rutile-type RuO₂, under uniaxial strain of +1% in the [100] direction by r2SCAN+SOC -> electronic DOS in a window of about ±0.2 eV centered on the Fermi energy 0.507 states/eV per atom, total energy per atom referenced to zero strain 0.319 meV atom⁻¹, uniaxial tensile stress (negative in compression) 1.016 GPa
BaLu₃ in P4/mmm by r2SCAN -> electronic DOS in a window of about ±0.2 eV centered on the Fermi energy 1.627 states/eV per atom, average Fermi velocity 2.245 10⁵ m/s, unscreened plasma energy averaged over polarisation directions 3.092 eV, Drude ħω_p (ab-plane component) 3.514 eV, ω_p ∥ c 1.997 eV, ρ_0λ averaged over transport directions 16.29 10⁻¹⁶ Ω m²
Y₃Mg in Pm-3m, at the lattice parameters of Y₃Al by LDA -> electronic DOS in a window of about ±0.2 eV centered on the Fermi energy 1.369 states/eV per atom, average Fermi velocity 2.562 10⁵ m/s
HfCoNiSi3 in R3m, -1% biaxial strain in the (0001) plane by TM -> electronic DOS in a window of about ±0.2 eV centered on the Fermi energy 0.336 states/eV per atom, total energy per atom referenced to zero strain 2.686 meV atom⁻¹, mean in-plane normal stress in the tension-positive convention -2.715 GPa